First-principles data

orthorhombic Pb2SbNbO6 (space group No. 25) by DFT-r2SCAN => cell volume per atom 16.6 Å3/atom
trigonal ZnSiN2 (zinc silicon nitride) (space group No. 156) by DFT-r2SCAN => CBM effective mass 0.26 m_0
trigonal Nb3ZrHf2N6 (space group No. 156), +2% biaxial strain in the (0001) plane by DFT (LDA) => lattice parameter a 3.195 Å, c 14.98 Å, volumetric mass density 10.17 g cm⁻³, mean nearest-neighbour (NN) spacing 2.215 Å, shortest Hf–neighbor distance in the first coordination shell 2.215 Å, largest Hf–ligand distance in the first coordination shell 2.235 Å
hexagonal ordered In0.25Sc0.75N (space group No. 187) by PBE+D3(BJ)-ATM => hole effective mass (harmonic mean over directions) 0.287 m_0
tetragonal ordered AlP0.8As0.2 (space group No. 82), -1.2% uniaxial strain along [001] by DFT-r2SCAN => lattice parameter a 8.751 Å, c 5.442 Å, volumetric mass density 2.659 g cm⁻³, mean nearest-neighbour (NN) spacing 2.375 Å, shortest Al–neighbor distance in the first coordination shell 2.367 Å, largest Al–ligand distance in the first coordination shell 2.440 Å
tetragonal CdLi2SiSe4 (space group No. 82), +2.4% biaxial strain in the (001) plane by DFT-PBE => hole effective mass (harmonic mean over directions) 0.814 m_0
hexagonal VMoCo2As4 (space group No. 187) by PW91 => N(E) within ~0.2 eV of E_F 0.583 states/eV per atom
rhombohedral MoW6 (space group No. 148), +4.5% biaxial strain in the (0001) plane by DFT-PBE => ΔE vs. the undeformed cell 100.0 meV atom⁻¹, average in-plane normal stress (+ tensile, − compressive) 20.88 GPa
orthorhombic ordered AlAs0.25Sb0.75 (space group No. 38) by PET-OMAD-S (machine-learned potential) => softest optical mode frequency at q = 0 (negative if unstable) 50.57 cm-1
InScO3 (space group P63/mmc) by DFT-HSE06 => calculated minimum vertical band gap 3.946 eV
cubic W7Ru (space group No. 229), -1.6% uniaxial strain along [111] by GFN1-xTB (tight binding) => ΔE vs. the undeformed cell 5.651 meV atom⁻¹, uniaxial stress σ (positive in tension) -7.227 GPa
rhombohedral GaCd3 (space group No. 166) by LAK => cell volume per atom 23.3 Å3/atom
WMoS4, sheet, +3.2% uniaxial strain along a shortest lattice vector, other dimensions held by HSE06@PBE => IP 5.99 eV
rhombohedral CdHfO3 (cadmium hafnate) (space group No. 161) by DFT-PBEsol => enthalpy of formation -2.61 eV atom⁻¹
B2 AuCd (space group Pm-3m) by PET-OMat-S (machine-learned potential) (remark: without LO-TO splitting) => highest phonon wavenumber at q = 0 (without LO–TO splitting) 109 cm-1
trigonal GaBP2 (space group No. 156), +2% biaxial strain in the (0001) plane, other dimensions held by SevenNet-0 (machine-learned potential) => softest optical mode frequency at q = 0 (negative if unstable) 137.9 cm-1